transition-state theory on r2SCAN+rVV10 gives the reaction GeH4(g) → GeH3* + H* (dissociative adsorption) at two neighbouring rebonded atoms at a step's foot (bare Si and bare Si) on otherwise H-saturated Si(001)(2×1) containing rebonded SB steps (4.73 nm² surface cell) (remark: this method missed its lab check on barriers) a log10 of the rate in s⁻¹ per unoccupied site for gas-phase reactant at 1 Torr crossing the barrier at 400 °C of 3.1, a log10 of the rate in s⁻¹ per unoccupied site for gas-phase reactant at 1 Torr crossing the barrier at 600 °C of 3.1, a log10 of the rate in s⁻¹ per unoccupied site for gas-phase reactant at 1 Torr crossing the barrier at 800 °C of 3.1 and a log10 of the rate in s⁻¹ per unoccupied site for gas-phase reactant at 1 Torr crossing the barrier at 1000 °C of 3.2.